{"formula": "NaSb₂Te₂", "sg": "No. 71", "xc": "r²SCAN+rVV10", "bulk modulus K [GPa]": 37}
{"formula": "ZrYAs₂", "sg": "No. 227", "xc": "r2SCAN", "bulk modulus K [GPa]": 103}
{"formula": "Sn₃Zn₈PbO₁₆", "sg": "No. 3", "xc": "r²SCAN+rVV10", "bulk modulus K [GPa]": 164}
{"formula": "AlZn", "sg": "No. 187", "xc": "r2SCAN", "bulk modulus K [GPa]": 86}
{"formula": "Cu6TaO8Cl", "sg": "Fm-3m", "xc": "r²SCAN+U+rVV10", "bulk modulus K [GPa]": 176}
{"formula": "Bi₂TeS₂", "sg": "No. 62", "xc": "r²SCAN+D4", "bulk modulus K [GPa]": 31}
{"formula": "Fe₂CrTiSb₂", "sg": "No. 122", "xc": "PBEsol", "bulk modulus K [GPa]": 171}
{"formula": "CoZr₃RbP₂S₂", "sg": "No. 166", "xc": "r2SCAN", "bulk modulus K [GPa]": 97}
{"formula": "SiBCP", "sg": "No. 31", "xc": "r²SCAN+rVV10", "bulk modulus K [GPa]": 196}
{"formula": "nickeline (NiAs)", "sg": "P63/mmc", "xc": "r2SCAN", "bulk modulus K [GPa]": 149}
{"formula": "CaYSbTe", "sg": "P4/mmm", "xc": "r²SCAN+rVV10", "bulk modulus K [GPa]": 54}
{"formula": "NiY₃Sb₃", "sg": "No. 156", "xc": "r2SCAN", "bulk modulus K [GPa]": 74}
{"formula": "Al₇Y₂NaC₇", "sg": "No. 194", "xc": "r2SCAN", "bulk modulus K [GPa]": 130}
{"formula": "CaHfO₃ (calcium hafnate)", "sg": "No. 204", "xc": "r2SCAN", "bulk modulus K [GPa]": 177}
{"formula": "pyrochlore Y2Hf2O7", "sg": "Fd-3m", "xc": "r²SCAN+rVV10", "bulk modulus K [GPa]": 186}
{"formula": "RuSrSi", "sg": "No. 129", "xc": "r2SCAN", "bulk modulus K [GPa]": 33}